Calculated properties

We ran r2SCAN with semicore states on a Zn atom (bonded to 3 O at 1.87 to 1.99 Å) in amorphous multicomponent oxide with In, Ga and Zn cations in a mole ratio of 1:1:2 (pristine, quenched model 7) (remark: such values missed their lab check; a learned potential made the glass) and found that its electric quadrupole interaction constant C_Q(⁶⁷Zn) is 51.6 MHz. When a Ru(0001) B step with a triangular microfacet, W at every third edge position and a single Ru adatom at it is calculated with transition-state theory on r2SCAN+rVV10 with PBEsol's prefactor (remark: this method missed its lab check on barriers; the slab's magnetism may be an artefact; the added element's arrangement is assumed; the prefactor is assumed, and may be tenfold off), the frequency per pathway of exchange descent at the step edge at 25 °C is 0.029 s⁻¹, the frequency per pathway of exchange descent at the step edge at 100 °C is 20 s⁻¹ and the frequency per pathway of exchange descent at the step edge at 400 °C is 2.1e+06 s⁻¹. We ran CCSD(T)//ωB97X-D3(BJ) on the gas-phase dissociative ionization e⁻ + HfH(NMe2)2 → Hf(NMe2)2⁺ + H + 2 e⁻ (remark: not checked against measurements) and found that its thermochemical onset at 0 K is 8.77 eV. We ran r2SCAN on r2SCAN+rVV10 geometries on reacted Ta(NMe2)5 (split into C8H24N4Ta (on Ni and Si) and C2H6N (on Ni and Si)) on bare NiSi(010), in the setting Pnma, whose b is the shortest axis (coverage 0.44 per nm²) (remark: the thin slab distorts; the surface is metastable, as it has a lower form; other products may be lower) and found that its surface work function in the presence of the adsorbate is 3.33 eV. We ran optB88-vdW on rev-vdW-DF2 geometries on an ordered monolayer of the carboxylic acid C12H24O2 (R-COOH → RCOO* + ½ H2, R = undecyl) on bare Ni(111) (3.85 molecules per nm², 1 per cell) (remark: this kind of calculation missed its lab check; such changes were mostly too negative; noisy by about 0.05 eV) and found that its work function shift ΔΦ on coating is -1.21 eV. When the Sc_{Mg} defect in magnesium aluminum oxide spinel is calculated with DD-RSH-CAM, the nearest-neighbor Sc-O distance (charge state +1) is 1.96 Å, the magnitude of the Sc displacement from its lattice site for defect charge +1 is 0.00 Å, the nearest-neighbor Sc-O distance (charge state 0) is 2.06 Å and the magnitude of the Sc displacement from its lattice site for defect charge 0 is 0.01 Å. We ran PBE0-D3(BJ)/SMD//B3LYP-D4 on Si–O bond cleavage by H3PO4 in the low-k organosilicate cluster model Si(CH3)(OH)2-OSiH3 in aqueous solution (no additional explicit waters, 1 M etchant, direct pathway without adduct formation) (remark: this method missed its lab check; the change with temperature is unreliable) and found that its log10 of the Eyring rate constant per bond (s⁻¹) at 80 °C and 1 M etchant is -3.1 and its log10 of the Eyring rate constant per bond (s⁻¹) at 160 °C and 1 M etchant is -1.9. We ran r2SCAN on HSE06 geometries on Mg_{Al}–Y_{Al} in corundum (aluminium oxide) (charge +1, spin 1, about C1 symmetry, nucleus: O with 4 Al at 1.88 to 2.05 Å, 2.44 Å from the atom with the most spin) (remark: in a test radical the isotropic part was over 25% off the all-electron value) and found that its Fermi contact hyperfine coupling a_iso of ¹⁷O is -15.0 MHz and its ¹⁷O dipolar hyperfine coupling T (A∥ = a_iso + 2T) is -16.0 MHz.